Formula & Space group & Method & Formation energy from the elements [eV/atom] & experiment \\
\hline
PbInI5 & P4/n & r2SCAN+rVV10 & -0.62 & - \\
BaZnPb3 & Pm-3m & r2SCAN & -0.17 & - \\
Li15Ca5LaF28 & P4mm & r2SCAN & -3.58 & - \\
chalcopyrite AgGaSe2 & I-42d & r2SCAN+D4 & -0.53 & formation enthalpy = -0.6203 eV/atom (298 K, EMF) \\